* Al7BN8 [Cm, monoclinic], Au substitutional on Al, ordered alloy, Wyckoff position 4b, coordinated by 4 N at an average distance of 1.90 Å: DFT-HSE06 (remark: spin-orbit coupling matters here, and is left out; less sure for a partly filled d or f shell; a charge may not be stable; the host's gap may be too narrow) transition level above valence band (+2/+1) 0.21 eV, transition level below conduction band (+2/+1) 4.84 eV, transition level above valence band (0/-1) 2.33 eV, transition level below conduction band (0/-1) 2.72 eV, transition level above valence band (-1/-2) 2.37 eV, transition level below conduction band (-1/-2) 2.67 eV
* 4H-silicon carbide [P63mc, hexagonal], Ti substitutional on Si neighboring an O interstitial, lowest-energy configuration for each charge state: DFT-r2SCAN (remark: one charge would lose its carrier to a band; not checked against measurements) transition level above valence band (+1/0) -0.14 eV, pressure coefficient of the transition level's height above the valence band (+1/0) 4 meV/GPa, pressure coefficient of the transition level's depth below the conduction band (+1/0) -2 meV/GPa